Simulation summary

Within r²SCAN, Fe5 Mn1 Se6 (P$\bar{3}$m1) ((0001) biaxial strain, ε = +2.4%) is found to have a density of states within about 0.4 eV of the Fermi level of 0.775 states/eV per atom, a spin polarisation near the Fermi level of -29.98 % and a largest spin moment on one atom of 3.705 μB.